Within PBEsol on HSE06 geometries, a complex of an O vacancy and a Mg substitutional on Zr in monoclinic zirconia (charge -1, spin 1/2, on the O site with 3 Zr at a mean 2.09 Å, about C1 symmetry, nucleus: Zr with 7 O at 2.06 to 2.27 Å, 3.4 Å from the atom with the most spin) is found to have a spin density integrated over the atom's Voronoi cell of 0.012 electrons. gas-phase ligand exchange between Hf(CH3)3F and Al(CH3)3 to form Hf(CH3)4 and Al(CH3)2F was studied in collision-limit rate theory on ωB97M-V//ωB97X-D3(BJ) (remark: not checked against measurements; no saddle was found, and the real rate may be far lower), where its log10 rate constant (upper bound, cm3 molecule-1 s-1, 100 °C, high-P limit) equals -15.4, its log10 rate constant (upper bound, cm3 molecule-1 s-1, 200 °C, high-P limit) equals -14.1, its log10 rate constant (upper bound, cm3 molecule-1 s-1, 300 °C, high-P limit) equals -13.3 and its log10 rate constant (upper bound, cm3 molecule-1 s-1, 400 °C, high-P limit) equals -12.7.